Calculated properties

Ag3 S4 Sb1 (space group #31); DFT-HSE06; formation enthalpy -0.20 eV/atom